PdRhSc2 in Fm-3m, #225
functional: PET-MAD-S 1.6 (machine-learned potential)
remark: without LO-TO splitting
ω_max(Γ): 252 cm-1

Ni2Al3 in Immm, #71, +2% (100) biaxial strain, out-of-plane dimension fixed
functional: LDA
DOS within ~0.2 eV of EF: 0.439 states/eV per atom